DFT results

## CaRuInGe2 (P42/mmc)
r2SCAN meta-GGA results
D_calc: 6.64 g/cm3
E_compound − E_competing phases: 132 meV/atom
atomisation energy per atom: 4.07 eV atom⁻¹
electronic density of states at the Fermi level N(E_F): 0.55 per eV per atom

## rhombohedral Hf2NPS (#166)
r2SCAN+rVV10 results
D_calc: 8.31 g/cm3
E_compound − E_competing phases: 220 meV/atom
atomisation energy per atom: 6.50 eV atom⁻¹
electronic density of states at the Fermi level N(E_F): 0.18 per eV per atom

## trigonal N4Nb5 (#157)
r2SCAN meta-GGA results
cell volume per atom: 11.8 A^3/atom

## tetragonal NbPt3Si (#115)
r2SCAN meta-GGA results
formation energy: -0.54 eV atom⁻¹

## orthorhombic BW4Y (#59)
r2SCAN meta-GGA results
magnetic moment: 0.00 Bohr magnetons per atom

## triclinic As5CdCuSi3 (#1)
r2SCAN+rVV10 results
formation energy: -0.12 eV atom⁻¹

## monoclinic Re(NH3)2O(OH)2·2H2O (#5)
r2SCAN+rVV10 results
D_calc: 3.52 g/cm3
E_compound − E_competing phases: 37 meV/atom
atomisation energy per atom: 3.84 eV atom⁻¹

## tetragonal AlCu2FeTe4 (#115)
r2SCAN+rVV10 results
magnetic moment: 0.00 Bohr magnetons per atom

## monoclinic Ba2NiO5Pd (#10)
r2SCAN+U results
remark: the magnetic order is undecided
maximum local magnetic moment: 0.84 μ_B
saturation magnetisation μ_0M_s: 0.03 T
abs(P(E_F)): 79 %
min(E_non-FM) − E_FM: 0.0 meV per magnetic atom

## tetragonal AlBe2CuFe2 (#123), double counting: fixed, bands: r2scan, kelvin: 600
r2SCAN+DMFT at 600 K with a fixed double counting, paramagnetic results
energy gap from paramagnetic DMFT: 0.0 eV
largest dynamically screened local magnetic moment along a single axis in the paramagnetic phase (DMFT): 1.34 μ_B
largest unscreened (instantaneous) local moment along one axis within DMFT: 2.02 μ_B

## trigonal Co3KO4 (#152), transition: Curie
r2SCAN+U fit to orders results
Weiss temperature θ from a fit to spin-configuration energies: -394 K

## orthorhombic Ca4O3 (#25)
r2SCAN meta-GGA results
remark: the magnetic order is undecided
maximum local magnetic moment: 0.16 μ_B
saturation magnetisation μ_0M_s: 0.03 T
abs(P(E_F)): 12 %

## monoclinic GaN6P3 (#4)
r2SCAN+rVV10 results
computed energy gap: 3.54 eV

## orthorhombic Ga2MnO2Ru3Zr6 (#44)
r2SCAN meta-GGA results
bulk modulus B: 172 GPa

## monoclinic AlCuNd2O6 (#14)
r2SCAN meta-GGA results
remark: 4f moments left out
magnetic moment: 0.00 Bohr magnetons per atom

## trigonal Al2C3OTi2 (01-12) (#164)
r2SCAN meta-GGA results
γ_surf: 1.23 J/m^2

## orthorhombic GaInO (#61)
r2SCAN meta-GGA results
cell volume per atom: 19.0 A^3/atom

## hexagonal AlHfMn3Nb (10-10) (#186)
r2SCAN meta-GGA results
γ_surf: 2.25 J/m^2

## Mg3IrO5 (P21/m), no spin
r2SCAN meta-GGA results
formation energy: -2.24 eV atom⁻¹

## hexagonal Be19N10S2Si (#194)
r2SCAN meta-GGA results
formation energy: -0.92 eV atom⁻¹

## HgMnTe (P4/nmm)
HSE06 hybrid DFT results
computed energy gap: 1.47 eV

## trigonal Fe3Ga2Ti (#164)
r2SCAN meta-GGA results
remark: the magnetic order is undecided
magnetic moment: 0.95 Bohr magnetons per atom

## trigonal calcium sulfate (#152)
r2SCAN meta-GGA results
shear modulus: 36 GPa
elastic modulus (E): 90 GPa
expt.: CaSO4 (anhydrite, Cmcm): shear modulus = 29.1 GPa, Young's modulus = 87 GPa

## tetragonal AsBaMn (#129)
r2SCAN meta-GGA results
magnetic moment: 0.00 Bohr magnetons per atom

## Pd5Te (C2/m)
GGA-PBEsol results
formation energy: -0.19 eV atom⁻¹

## orthorhombic Mo3S7 (#63)
r2SCAN+rVV10 results
cell volume per atom: 20.6 A^3/atom

## orthorhombic DyMn8Si (#63)
r2SCAN meta-GGA results
D_calc: 6.47 g/cm3
E_compound − E_competing phases: 32 meV/atom
electronic density of states at the Fermi level N(E_F): 0.65 per eV per atom

## orthorhombic K2NiP (100) (#63)
r2SCAN meta-GGA results
vacuum work function: 1.56 eV

## orthorhombic CdHg2S2Se (110) (#36)
r2SCAN+rVV10 results
γ_surf: 0.34 J/m^2

## Cs4HgP2 (R-3m), (0001) surface
r2SCAN+rVV10 results
γ_surf: 0.21 J/m^2

## rhombohedral ordered Sc0.6In0.4N (#166)
r2SCAN meta-GGA results
magnetic moment: 0.00 Bohr magnetons per atom

## MoMnRu6 (P-6m2), double counting: fixed, bands: r2scan, kelvin: 600
r2SCAN+DMFT at 600 K with a fixed double counting results
relative DMFT spectral weight of the magnetic ions at the poorer gap edge (taken as 0 for no gap or a gap set by a wide band): 0.00 %